DFT results

Compound, Space group, Functional, Remark, Calculated min. direct gap [eV]
AuAgCl₆, #149, DFT-PBEsol, doubtful: the gap is so narrow that the bands may be crossed or inverted, 0.186